DFT results

We ran r2SCAN meta-GGA on LaMn2AlGaGe (P4mm) (remark: doubtful: it relaxed to a cell whose proportions differ from the given one's by over 8%) and found that its computed VBM–CBM gap is 0.00 eV.